Q: What does AFQMC give for CFN (No. 44)?
A: The cohesive energy is 4.487 eV/atom.